DFT results

With PBEsol (partly with r2SCAN force constants) + T-matrix and Boltzmann transport, we obtain for Co in an interstitial position (Co(i)) in wurtzite AlN (direction-averaged, defect charge -1, carrier-phonon scattering not included) (remark: the same calculation in r2SCAN missed its lab check on dopants that give free carriers; the defect's scattering is probably a little low; from a small supercell, whose images affect the defect strongly) a defect concentration giving Δκ_L/κ_L,0 = −10% at 300 K of 3.9e+18 cm^-3 and a defect concentration giving Δκ_L/κ_L,0 = −50% at 300 K of 5.6e+19 cm^-3.